First-principles data

Hf2Ta2CN3 (Pmmm, #47) / PBEsol / phonon-limited resistivity at 300 K: 19.9 μΩ cm
titanium tungsten niobium carbide TiW2NbC2 (Pm, #6), on the lattice of TiTa2NbC2 / PBEsol / phonon-limited resistivity at 300 K: 21.8 μΩ cm
ZrVCSi (P-3m1, #164) / PBEsol / phonon-limited resistivity at 300 K: 24.9 μΩ cm
CaPtZnAl2 intermetallic (I4mm, #107) / PBEsol / phonon-limited resistivity at 300 K: 14.2 μΩ cm
CdAuSn intermetallic (F-43m, #216), on the lattice of AgAuSn / r2SCAN / phonon-limited resistivity at 300 K: 7.7 μΩ cm
TaIrCu4 (F-43m) / r2SCAN (remark: doubtful) / phonon-limited resistivity at 300 K: 29.9 μΩ cm
Y3PTe2 (P-3m1) / r2SCAN / phonon-limited resistivity at 300 K: 38.0 μΩ cm
fcc calcium (Fm-3m, #225), -1.5% uniaxial strain along [111] / r2SCAN / phonon-limited resistivity at 300 K: 6.2 μΩ cm; vs experiment: unstrained Ca (Fm-3m): resistivity = 3.42 μΩ cm (under normal conditions)
ScTiCu4ZnAl (P4/mmm) / PBEsol / phonon-limited resistivity at 300 K: 19.4 μΩ cm
YScCTe (P63mc, #186) / r2SCAN (remark: doubtful) / phonon-limited resistivity at 300 K: 93.4 μΩ cm
RuNiZnGa intermetallic (F-43m, #216) / r2SCAN / phonon-limited resistivity at 300 K: 5.1 μΩ cm
CaV2Ga4 intermetallic (I4/mmm, #139) / PBEsol / phonon-limited resistivity at 300 K: 37.4 μΩ cm